We ran DFT-r2SCAN on Ca$_{2}$NiIn$_{3}$ (Pmm2) and found that its volume-normalized absorption cross section of a small nanosphere in water (400–700 nm) is 28 μm²/μm³ and its volume-normalized absorption cross section of a small nanosphere in water (700–1350 nm) is 6.2 μm²/μm³.
When delta-Cu$_{7}$In$_{3}$ is calculated with DFT-r2SCAN, the volume-normalized absorption cross section of a small nanosphere in water (400–700 nm) is 13 μm²/μm³ and the volume-normalized absorption cross section of a small nanosphere in water (700–1350 nm) is 3.9 μm²/μm³.
When Mg$_{2}$ZnGa (P4/mmm) is calculated with DFT-r2SCAN, the volume-normalized absorption cross section of a small nanosphere in water (400–700 nm) is 8.8 μm²/μm³ and the volume-normalized absorption cross section of a small nanosphere in water (700–1350 nm) is 1.3 μm²/μm³.
We ran DFT-r2SCAN on ZrPo (P63/mmc) and found that its volume-normalized absorption cross section of a small nanosphere in water (400–700 nm) is 17 μm²/μm³ and its volume-normalized absorption cross section of a small nanosphere in water (700–1350 nm) is 5.4 μm²/μm³.
When Sr$_{3}$Cu$_{2}$Si$_{3}$ (Cmcm) is calculated with DFT-r2SCAN, the volume-normalized absorption cross section of a small nanosphere in water (400–700 nm) is 22 μm²/μm³ and the volume-normalized absorption cross section of a small nanosphere in water (700–1350 nm) is 7.6 μm²/μm³.
When Zr3Ni2In3 (P-62m) is calculated with DFT-r2SCAN, the volume-normalized absorption cross section of a small nanosphere in water (400–700 nm) is 14 μm²/μm³ and the volume-normalized absorption cross section of a small nanosphere in water (700–1350 nm) is 3.8 μm²/μm³.
We ran DFT-r2SCAN on Ca$_{2}$Y (P$\bar{3}$m1) and found that its volume-normalized absorption cross section of a small nanosphere in water (400–700 nm) is 50 μm²/μm³ and its volume-normalized absorption cross section of a small nanosphere in water (700–1350 nm) is 7.6 μm²/μm³.
When Cu2MnIn (Fm-3m) is calculated with DFT-r2SCAN, the volume-normalized absorption cross section of a small nanosphere in water (400–700 nm) is 22 μm²/μm³ and the volume-normalized absorption cross section of a small nanosphere in water (700–1350 nm) is 5.2 μm²/μm³.
When TaWCrMn (F$\bar{4}$3m) is calculated with DFT-r2SCAN, the volume-normalized absorption cross section of a small nanosphere in water (400–700 nm) is 8.0 μm²/μm³ and the volume-normalized absorption cross section of a small nanosphere in water (700–1350 nm) is 2.1 μm²/μm³.
When Zr2VNi (P4/mmm) is calculated with DFT-r2SCAN, the volume-normalized absorption cross section of a small nanosphere in water (400–700 nm) is 15 μm²/μm³ and the volume-normalized absorption cross section of a small nanosphere in water (700–1350 nm) is 5.2 μm²/μm³.
We ran DFT-r2SCAN on YHfGa6 (P4/mmm) and found that its volume-normalized absorption cross section of a small nanosphere in water (400–700 nm) is 10 μm²/μm³ and its volume-normalized absorption cross section of a small nanosphere in water (700–1350 nm) is 4.3 μm²/μm³.
When Ni$_{3}$Pd$_{2}$Ga$_{8}$ (Cmmm) is calculated with DFT-r2SCAN, the volume-normalized absorption cross section of a small nanosphere in water (400–700 nm) is 20 μm²/μm³ and the volume-normalized absorption cross section of a small nanosphere in water (700–1350 nm) is 4.2 μm²/μm³.
When MgZr$_{3}$Ti (C2/m) is calculated with DFT-r2SCAN, the volume-normalized absorption cross section of a small nanosphere in water (400–700 nm) is 13 μm²/μm³ and the volume-normalized absorption cross section of a small nanosphere in water (700–1350 nm) is 3.8 μm²/μm³.
When triiron silicide (Immm) is calculated with DFT-r2SCAN, the volume-normalized absorption cross section of a small nanosphere in water (400–700 nm) is 17 μm²/μm³ and the volume-normalized absorption cross section of a small nanosphere in water (700–1350 nm) is 5.7 μm²/μm³.
We ran DFT-r2SCAN on Sr2MgPd3Ge4 (P-4m2) and found that its volume-normalized absorption cross section of a small nanosphere in water (400–700 nm) is 36 μm²/μm³ and its volume-normalized absorption cross section of a small nanosphere in water (700–1350 nm) is 5.2 μm²/μm³.
When MgNiCu (Imma) is calculated with DFT-r2SCAN, the volume-normalized absorption cross section of a small nanosphere in water (400–700 nm) is 19 μm²/μm³ and the volume-normalized absorption cross section of a small nanosphere in water (700–1350 nm) is 4.4 μm²/μm³.